Calculated properties

V5S8 in C2/m, (11-1) surface | r2SCAN | surface energy σ: 0.45 J m-2
YHfZrO5Cl in P21/c | HSE06 | calculated electronic band gap: 5.51 eV
Y3As5O12 in R3 | r2SCAN | r2SCAN-calculated ε_inf: 3.92
Ni6RuPt5 in Pmmm, H_i defect | r2SCAN | E_bind (single H interstitial): -0.18 eV | relaxation volume of one H interstitial: 1.5 Å³ | M_tot(host cell + one H atom) − M_tot(host cell): -0.77 Bohr magnetons | loss of net moment upon insertion of a single hydrogen atom: 0.77 Bohr magnetons
GaAl7Sb8 in P3m1 | r2SCAN | volume per atom: 29.4 Å³ per atom
SrMn(PO4)2 in C2/m | r2SCAN+U | ρ: 3.76 g/cm³ | formation energy with respect to competing phases: -14 meV/atom
RhPdCu2ZnAl3 in R3m, (01-18) surface | r2SCAN (remark: on the second side of (01−18), next to Rh) | r2SCAN E_act for H2_ads dissociation: 0.02 eV | ETS for H2 dissociation in r2SCAN: -0.29 eV | E_ads(dissociated H2, adjacent fragments, r2SCAN): -0.49 eV
Cs2GeCl4 in C2/m | r2SCAN+rVV10 | magnetic moment: 0.00 μ_B/atom
HfCoGa5 in P4/mmm | r2SCAN | E_f: -0.34 eV/atom
NiHfF7 in P21 | r2SCAN+rVV10 | bulk modulus: 69 GPa
lead lutetium tantalate in P21/c | G₀W₀@r2SCAN (with r2SCAN's spin-orbit coupling added) | smallest direct bandgap in single-shot GW (G₀W₀) with spin–orbit effects: 3.92 eV | calculated minimum direct gap minus fundamental gap from G0W0 with spin-orbit coupling: 0.00 eV
Tl9GaTi3O12 in Pm | r2SCAN | ρ: 7.70 g/cm³ | formation energy with respect to competing phases: 22 meV/atom | cohesive energy: 4.59 eV/atom
KAlTaO3F3 in Ima2 | r2SCAN | magnetic moment: 0.00 μ_B/atom
NiRhBi4 in P2/m, (101) surface, no spin | r2SCAN | work function Φ: 4.17 eV
Li2ZnSnS4 in I-4 | G₀W₀@r2SCAN | calculated Eg^G₀W₀: 3.95 eV [experimental value: Li2ZnSnS4 (phase not stated): band gap = 2.87 eV]
TbRhO3 in P21/m | r2SCAN+rVV10 | ρ: 9.17 g/cm³ | formation energy with respect to competing phases: 27 meV/atom
Ti2Mo2SiB6 in Cmmm | PBEsol | E_f: -0.81 eV/atom
Ti3C2S2 in R-3m | r2SCAN | G-modulus: 49 GPa | modulus of elasticity in tension: 118 GPa
RbCa2Mo2O8(OH)·H2O in Cm | G₀W₀@r2SCAN | calculated smallest vertical QP gap minus fundamental QP gap (G₀W₀ without e–h interaction): 0.09 eV
RhTaO4 in Cmmm | r2SCAN | ρ: 8.63 g/cm³ | formation energy with respect to competing phases: 53 meV/atom | cohesive energy: 6.27 eV/atom
TaW8Re4Si26 in I4/m | r2SCAN | bulk modulus: 233 GPa
gallium(III) telluride in I-42d | r2SCAN+rVV10 (remark: with most of the surface rearranged) | Wulff-averaged surface energy: 0.45 J m-2 | percentage area of the main crystallographic form in the equilibrium habit: 52 % | Wulff shape flatness: 1 | elongation of the Wulff polyhedron: 1.09 | sphericity (Wulff construction): 0.92 | nanoparticle formation energy (size 5 nm): -0.257 eV/atom
Sr3AlSb3 in Cmce | r2SCAN+rVV10 | calculated electronic band gap: 0.80 eV [experimental value: band gap = 0.7 eV]
La3Nb3O11 in Pnnn | r2SCAN | magnetic moment: 0.00 μ_B/atom
TlMg6Zn7Te7Se7 in R3, (10-14) face | r2SCAN (remark: may be polar) | surface energy σ: 0.47 J m-2
BiZn6IO12 in Pa-3 | r2SCAN+rVV10 | E_f: -1.27 eV/atom
Cs3GdLu2O6 in P63/mcm | r2SCAN | E_f: -2.84 eV/atom
Mg2NiZn3 in R-3m | HSE06 | ρ: 5.46 g/cm³ | formation energy with respect to competing phases: -46 meV/atom
Hf2BN in Cmcm | r2SCAN | magnetic moment: 0.00 μ_B/atom
palladium disulfide in C2/c | HSE06 with spin-orbit coupling | minimum direct gap minus fundamental gap from HSE06 with spin-orbit coupling: 0.34 eV | HSE06 band gap reduction due to spin-orbit coupling: 0.00 eV
calcium cyanamide in R-3m | r2SCAN | ρ: 2.30 g/cm³ | formation energy with respect to competing phases: -453 meV/atom | cohesive energy: 5.84 eV/atom [experimental value: density = 2.29 g/cm³ (hexagonal, 298 K)]
DyY3S6 in P21/m | HSE06 (remark: 4f levels left out) | calculated electronic band gap: 1.94 eV